Computed values

non-crystalline In–Ga–Zn oxide with [In]:[Ga]:[Zn] = 2:1:1, O atom (neighbours Ga at 1.90 Å (which has 4 O), In at 2.11 Å (4 O), In at 2.17 Å (5 O); 2.47 Å from the defect) at an O vacancy (charge +1; the missing O was bonded to 3 In and 1 Zn; nearest metals In at 2.1 Å, Zn at 2.2 Å, In at 2.2 Å, In at 2.6 Å and Ga at 3.3 Å) / HSE06 on r2SCAN geometries (remark: a learned potential made the glass; it may ionize in a larger cell; this form is never the stable one in HSE06) / net s spin on the atom (in its PAW sphere): 0.011 electrons / net p spin on the atom (in its PAW sphere): 0.022 electrons